Computed values

formula & space group & functional & calculated minimum direct energy gap [eV] & lab value \\
\hline
zinc-blende CdS & F-43m & GW (G0W0@PBE) & 1.943 & band gap 2.5 eV (β, zincblende) \\